DFT results

With PBEsol ΔSCF on r²SCAN+rVV10 geometries, we obtain for a surface Zn atom (bonded to 3 O, and to C of the adsorbate; 0.2 Å above the adsorbate-free surface's top heavy atom) beside the adsorbed product of the step AlMe3 → AlMe2* + Me* on bare wurtzite ZnO(10-10) (coverage 0.75 per nm²) (remark: its lab check passed, but had no case like this; its calibration, in a metal, may not carry over; the product may have lower forms) a Zn 2p3/2 core-level binding energy (CLBE, from the surface's pre-adsorption vacuum level, aligned to one measured peak) of 1025.96 eV.
Calculations on a surface Zn atom (bonded to 2 S, and to 2 Cl of the adsorbate; 0.3 Å below the adsorbate-free surface's top heavy atom) beside reacted SiCl4 (split into Cl3Si (on S and Zn) and Cl (on Zn)) on bare zinc-blende ZnS(110) (coverage 0.82 per nm²) with HSE06 ΔSCF on r²SCAN+rVV10 geometries (remark: its lab check passed, but had no case like this; its calibration, in a metal, may not carry over; other products may be lower) yield a Zn 2p3/2 core-level binding energy (CLBE, from the surface's pre-adsorption vacuum level, aligned to one measured peak) of 1027.87 eV.